## amorphous HfO2 bearing 6.7 OH per nm², with adsorbed WCl5, undissociated, 0.84 molecules/nm²
r²SCAN+rVV10 results
remark: one small patch, and a learned potential made the glass; a bond of the surface opens
total Bader charge summed over the adsorbate atoms, net of nuclear charge: -0.48 e
adsorption-induced change in vacuum level, ΔE_vac: 0.87 eV
absolute Hirshfeld spin moment of the adsorbate: 1.01 Bohr magnetons

## RuF on the Ru/Si-terminated CsCl-type RuSi(110) surface
rev-vdW-DF2 results
q_Bader(ads): -0.81 e
work function change upon adsorption at one adsorbate per 0.97 nm²: 0.65 eV
highest-frequency harmonic mode of the adsorbate: 613 cm⁻¹

## O2 adsorbed on Ru(0001) precovered with 1.9 chd per nm², 1.59 nm² cell, chd: 1,3-cyclohexadiene
rev-vdW-DF2 results
remark: an adsorbed state may be short-lived; only a state on top of the layer, and a chemisorbed one may have been missed
q_Bader(ads): -0.29 e
adsorption-induced work function change: 0.45 eV
highest-frequency harmonic mode of the adsorbate: 1304 cm⁻¹

## BOC(CH3)(CHC(CH3)(O)) adsorbed on the Ir (211) facet
rev-vdW-DF2 results
q_Bader(ads): 0.07 e
work function change upon adsorption at one adsorbate per 1.09 nm²: -1.17 eV
highest-frequency harmonic mode of the adsorbate: 3063 cm⁻¹

## MoCl5 adsorbed on Mo(110) precovered with 10.7 NH per nm², 1.12 nm² cell
rev-vdW-DF2 results
remark: the layer rearranges into a higher form than its reference, and a lower one may exist; an adsorbed state may be short-lived
q_Bader(ads): -1.19 e
adsorption-induced work function change: 2.28 eV
highest-frequency harmonic mode of the adsorbate: 334 cm⁻¹

## TaCl5/Ge(100)-p(2×2), clean surface with buckled dimers, undissociated, 0.78 molecules/nm²
r²SCAN+rVV10 results
total Bader charge summed over the adsorbate atoms, net of nuclear charge: -0.37 e
adsorption-induced change in vacuum level, ΔE_vac: 0.29 eV

## AlCl3 on fluorinated α-Al2O3(0001) (5.1 terminal and 5.1 bridging F per nm²), undissociated, 0.73 molecules/nm²
r²SCAN+rVV10 results
total Bader charge summed over the adsorbate atoms, net of nuclear charge: 0.08 e
adsorption-induced change in vacuum level, ΔE_vac: -0.39 eV

## atomic H adsorbed on Si-terminated C54-TiSi2(111) precovered with 10.3 Cl per nm², simulation cell of 1.36 nm² in the surface plane
rev-vdW-DF2 results
remark: the surface itself rearranges; the layer rearranges into a lower form than its reference; an adsorbed state may be short-lived; the layer has a lower arrangement that the search missed; may include a further rebuilding of the surface
q_Bader(ads): -0.61 e
adsorption-induced work function change: 0.01 eV
highest-frequency harmonic mode of the adsorbate: 1548 cm⁻¹

## HF_ad on the Si termination of tetragonal MoSi2(112) already bearing F adatoms at an areal density of 14.5 nm⁻², simulation cell of 1.24 nm² in the surface plane
rev-vdW-DF2 results
remark: the surface itself rearranges; an adsorbed state may be short-lived; the layer has a lower arrangement that the search missed; may include a further rebuilding of the surface
q_Bader(ads): 0.01 e
adsorption-induced work function change: -0.22 eV
highest-frequency harmonic mode of the adsorbate: 3745 cm⁻¹

## CH4 adsorption on Si(100)-2×1 with a single F on each atom of every dimer, undissociated, 0.85 molecules/nm²
r²SCAN+rVV10 results
total Bader charge summed over the adsorbate atoms, net of nuclear charge: 0.02 e
adsorption-induced change in vacuum level, ΔE_vac: -0.07 eV

## CHC on the (111) surface of rhodium precovered with 6.0 oxygen atoms per nm², simulation cell of 1.01 nm² in the surface plane
rev-vdW-DF2 results
q_Bader(ads): -0.39 e
adsorption-induced work function change: -0.33 eV
highest-frequency harmonic mode of the adsorbate: 3081 cm⁻¹

## tBuNH2 adsorbed on hydroxylated monoclinic ZrO2(-111), with 4.5 bridging OH per nm², undissociated, 0.75 molecules/nm²
r²SCAN+rVV10 results
total Bader charge summed over the adsorbate atoms, net of nuclear charge: 0.05 e
adsorption-induced change in vacuum level, ΔE_vac: -0.42 eV